{"compound": "WTi3C4", "space_group": "No. 139", "system": "(100) surface plane, slab thickness = 8.6 Å", "method": "HSE12s", "work function [eV]": 3.90}
{"compound": "WAl", "space_group": "P4/nmm", "system": "(101) surface, 11.3 Å film", "method": "HSE06", "work function [eV]": 3.90}
{"compound": "Zr6Ga2Al", "system": "(10-10) film, about 13 Å thick (on the ordered crystal's own axes), with Si for the outermost Ga", "method": "WC", "work function [eV]": 3.08}
{"compound": "Ti2Co2Pd", "space_group": "No. 127", "system": "(101) surface plane, slab thickness = 7.9 Å", "method": "HSE06", "work function [eV]": 3.87}
{"compound": "La4YGa5", "space_group": "P4/mmm", "system": "(101) surface, 14.4 Å film", "method": "r²SCAN+SOC", "work function [eV]": 3.28}
{"compound": "orthorhombic perovskite CaRuO3", "system": "(001) surface plane, slab thickness = 7.9 Å", "method": "PBEsol", "remark": "doubtful", "work function [eV]": 4.26}
{"compound": "PdNi2InSb", "space_group": "No. 156", "system": "(11-20) surface plane, slab thickness = 6.3 Å", "method": "r²SCAN+rVV10", "work function [eV]": 4.62}
{"compound": "Ir4Al", "space_group": "No. 87", "system": "(110) surface plane, slab thickness = 8.5 Å", "method": "r2SCAN", "work function [eV]": 5.18}
{"compound": "LaFeCN", "space_group": "No. 129", "system": "(100) surface plane, slab thickness = 9.0 Å", "method": "PBEsol", "work function [eV]": 3.10}
{"compound": "LaAgO", "space_group": "P4/nmm", "system": "(100) surface, 12.0 Å film", "method": "HISS+SOC", "remark": "doubtful", "work function [eV]": 2.16}
{"compound": "PbCdSnTe3", "space_group": "Imm2", "system": "(010) surface, 12.6 Å film", "method": "PBEsol", "work function [eV]": 4.28}
{"compound": "WCr3", "system": "(110) film, slab thickness of about 8 Å", "method": "LDA", "work function [eV]": 5.07}
{"compound": "MgTaRuIr", "space_group": "F-43m", "system": "(110) surface, 15.4 Å film", "method": "HISS", "work function [eV]": 4.44}
{"compound": "BaMg2AuAg", "space_group": "No. 107", "system": "(100) surface plane, slab thickness = 6.7 Å", "method": "PBEsol", "work function [eV]": 3.30}
{"compound": "TiVO4", "space_group": "I41md", "system": "(110) surface, 11.4 Å film", "method": "LDA", "work function [eV]": 5.91}
{"compound": "Y3GeTe2", "space_group": "No. 164", "system": "(10-10) surface plane, slab thickness = 11.0 Å", "method": "LDA", "work function [eV]": 3.62}